crystal & system & theory & d_min(F_ads···W_surf), nonbonded [angstrom] & largest Δd(C-F) on adsorption [angstrom] & largest Δd(C-H) on adsorption [angstrom] \\
\hline
CHF3 adsorbed on W(110)-(2×1)-O with 0.5 ML O in threefold hollows & intact molecule, surface coverage 0.88 nm^-2 & r2SCAN+rVV10 & 3.23 & 0.010 & -0.001 \\